Computed values

When the recoil ejection of AlBr from the surface of initially bare Al(110), then modified (added Br: 6.7 per nm²) (kick along the outward normal to the group AlBr as a whole with ligands that it shared with its neighbours, which has 7 Al-Al, 1 Al-Br and 1 Br-Al bonds to the surface and whose Al lies 2.24 Å below the highest atom, 0.90 nm² cell at 0 K) is calculated with DFT-r2SCAN, the mean partial charge from Bader analysis on the aluminum attached to it before momentum transfer is 0.14 e and the mean partial charge from Bader analysis on the bromine attached to it before momentum transfer is -0.79 e.